Task: estimate the HSE06 ΔSCF on r2SCAN+rVV10 geometries result for a surface Al atom (bonded to 3 O, and to C of the adsorbate; 0.6 Å above the adsorbate-free surface's top heavy atom; one of 2 alike) beside reacted AlEt3 (split into C2H5Al (on O) and 2 × C2H5 (on Al)) on clean α-Al2O3(0001) (coverage 0.73 per nm²) (remark: its lab check passed, but had no case like this; other products may be lower).
Answer: aluminum 2p3/2 core-electron binding energy shift (ΔCEBE) from the same level in the substrate -1.19 eV